DFT results

- Mo(CO)6 adsorbed on chlorinated monoclinic HfO2(-111), with 2.3 terminal Cl and 6.9 bridging Cl per nm², coverage 0.76 per nm², intact: RPA+rSE@PBEsol//r2SCAN+rVV10 (remark: not checked against measurements) binding energy to the surface (negative if bound) -0.48 eV
- β-Si$_3$N$_4$(0001) surface bearing 6.0 OH and 6.0 NH per square nanometer, ordered monolayer of the aminosilane C15H33NSi (O-H* + R-SiMe2(NMe2) → O-SiMe2R* + HNMe2, R = undec-10-enyl), 2 molecules per nm², 1 per cell: optB88-vdW on rev-vdW-DF2 geometries (remark: not checked against measurements; the uncoated surface has a lower, rebuilt form) reaction energy per molecule relative to the uncoated surface and gas-phase molecules (negative = favorable) -1.96 eV
- clean (10$\bar{1}$0) surface of wurtzite ZnO, surface Zn atom (bonded to 2 O, and to Cl of the adsorbate; 0.1 Å above the adsorbate-free surface's top heavy atom) beside the adsorbed product of the step TiCl3* → TiCl2* + Cl* (earlier: TiCl4 dissociates at its bond to Cl), coverage 0.75 per nm²: PBEsol ΔSCF on r2SCAN+rVV10 geometries (remark: its lab check passed, but had no case like this; the product may have lower forms) XPS chemical shift of Zn 2p3/2 from the substrate component 1.41 eV
- MgZnO2 (Pmc21) with Sn on 12.5% of the Zn sites (2.6×10²¹ cm⁻³), ordered alloy, periodic array of neutral dopants, at the undoped r2SCAN lattice, no spin-orbit coupling: TASK on r2SCAN geometries (remark: not checked against measurements; the host is distorted throughout the cell) centroid of the Sn p resonance in the conduction band relative to E$_{VBM}$ 6.16 eV, bottom of the Sn p level in the conduction band (above the valence band edge) 5.33 eV, upper edge of the Sn p band in the conduction band, relative to the VBM 8.02 eV, fractional occupation of the Sn p level in the CB 0.0 %, share on Sn of the Sn p level in the conduction band 34 %
- alpha-Ga$_2$O$_3$ (space group #167), point defect Fe$_{Ga}$, charge +2, 3 unpaired electrons, no free-carrier scattering, 1e20 defects/cm³, averaged over directions: PBEsol (partly with r2SCAN force constants) + T-matrix and Boltzmann transport (remark: the same calculation in r2SCAN missed its lab check on dopants that give free carriers; the defect's scattering is probably a little low; leaves out scattering by the defect's spin or reorientation) phonon thermal conductivity at 300 K with defect-induced force-constant changes but no mass difference 13.8 W/(m K)
- Rh_i in amorphous HfAl$_2$O$_5$, charge +1, mean over cells' lowest sites: r2SCAN (remark: a learned potential made the glass) net Bader charge of Rh 0.49 e, total spin moment M$_{tot}$ 0.0 μ_B
- fully NH-covered TiN(111), with NH on the N sites that continue the bulk lattice, I atom (no bond to the surface; accepting 3 H bonds from N; one of 2 alike) of reacted SiH2I2 (split into SiH2 (on N) and 2 × I (with no bond to the surface)), coverage 1.08 per nm²: r2SCAN on r2SCAN+rVV10 geometries (remark: an idealized termination; other products may be lower) ground-state Bader charge of I -0.57 e
- aluminum nitride (AlN), Y$_{Al}$–Ti$_{Al}$ complex, in its lowest form at each charge: r2SCAN (remark: not checked against measurements) (0/-1) thermodynamic transition level above the valence band edge 4.30 eV, dε(0/-1)/dP, referenced to the VBM 11 meV/GPa, pressure coefficient of the energy separation from the (0/-1) level up to the CBM 31 meV/GPa
- F-43m InP host with boron incorporated at 1.56% of the indium lattice positions (3.1×10²⁰ cm⁻³), periodic array of neutral dopants, at the undoped r2SCAN+rVV10 lattice, site symmetry -43m: r2SCAN (remark: not checked against measurements) ⟨d$_{NN}$⟩ around B 2.096 angstrom, shift of B away from its nominal lattice site 0.00 angstrom, mean undoped-host bond length at the substitution site 2.549 angstrom
- α-Al$_2$O$_3$, Y$_{Al}$–La$_{Al}$ complex, charge +1, spin 1/2, about C1 symmetry, nucleus: O with 3 Al at 1.87 to 1.97 Å, 1 O at 2.12 Å and 1 Y at 2.51 Å, with the most spin: PBEsol on HSE06 geometries Fermi contact hyperfine coupling a$_{iso}$ of ¹⁷O -37.1 MHz, ¹⁷O anisotropic HFCC A$_{aniso}$ (A∥ = A$_{iso}$ + 2A_aniso) -59.3 MHz, ¹⁷O quadrupolar coupling constant C$_Q$ -4.83 MHz, net spin within the atom's Voronoi cell 0.373 electrons
- hydroxylated m-ZrO$_2$($\bar{1}$11) at a bridging OH coverage of 4.5 nm⁻², C atom (bonded to H and 2 N; C-N 1.33 to 1.35 Å) of intact adsorbed 1,2,4-triazole, coverage 0.75 per nm²: HSE06 ΔSCF on r2SCAN+rVV10 geometries (remark: its lab check passed, but had no case like this) C 1s core-level binding energy (CLBE, from the surface's pre-adsorption vacuum level, aligned to one measured peak) 291.45 eV
- bare Ta(110), surface Ta atom (bonded to 10 Ta, and to 2 Cl of the adsorbate; 0.1 Å above the adsorbate-free surface's top heavy atom) beside the adsorbed product of the step HfCl4 → HfCl3* + Cl*, coverage 0.81 per nm²: PBEsol ΔSCF on r2SCAN+rVV10 geometries (remark: its lab check passed, but had no case like this; the product may have lower forms) BE(Ta 4f7/2) relative to the Fermi edge with single-line experimental calibration 22.26 eV, XPS chemical shift of Ta 4f7/2 from the substrate component 0.70 eV